Formula & Space group & Theory & Remark & Net magnetic moment [μB/atom] \\
\hline
BaAg6F12 & R-3m & r2SCAN meta-GGA & - & 0.00 \\
ReCo5Al4 & P4/mmm & r2SCAN meta-GGA & - & 0.00 \\
cubic Ni2VAl & Fm-3m & DFT (PBEsol) & - & 0.00 \\
rhombohedral Sb2Te3 & R-3m & vdW-DF-cx & - & 0.00 \\
trigonal Cu2Au & P-3m1 & r2SCAN meta-GGA & - & 0.00 \\
triclinic ZnSnF4 & P-1 & r²SCAN+rVV10 & - & 0.00 \\
trigonal Ba7PbRu16O48 & P-31m & r2SCAN meta-GGA & - & 0.00 \\
orthorhombic GdIrGe & Pnma & r2SCAN meta-GGA & - & 0.00 \\
Mn11Pb8 & Pnma & r2SCAN meta-GGA & - & 2.28 \\
rhombohedral Y2Fe2Ni15 & R-3m & r2SCAN meta-GGA & - & 0.70 \\
tetragonal TbAgAl3 & I-4m2 & r²SCAN+rVV10 & 4f moments left out & 0.00 \\
triclinic ZrZn16Ge15As8P24 & P1 & r²SCANh & - & 0.00 \\
La8Ga7CrO24 & P-1 & HSE06 hybrid DFT & - & 0.07 \\
orthorhombic AgBiS & Pnma & r²SCAN+rVV10 & - & 0.00 \\
Sr2Cu5Al5 & Amm2 & r2SCAN meta-GGA & - & 0.00 \\
triclinic Pt3TiC32S16F48 & P-1 & r²SCAN+D4 & - & 0.00 \\
Te2SeO7 & Pmn21 & HSE06+D3 & - & 0.00 \\
orthorhombic La2SiN3 & Cmce & r2SCAN meta-GGA & - & 0.00 \\
Cu2Hg3S4 & C2/c & r²SCAN+rVV10 & - & 0.00 \\
monoclinic Tb6C3Se2 & C2/m & r2SCAN meta-GGA & 4f moments left out; the magnetic order is undecided & 0.10 \\
hexagonal GdNi2Al & P63/mmc & r2SCAN meta-GGA & - & 0.00 \\
tetragonal NdCr2Ge2N & P4/mmm & r2SCAN meta-GGA & 4f moments left out & 0.00 \\
orthorhombic Ca3AlAs3 & Pnma & r2SCAN meta-GGA & - & 0.00 \\
orthorhombic Y7Al2Te2 & Imm2 & r2SCAN meta-GGA & - & 0.00 \\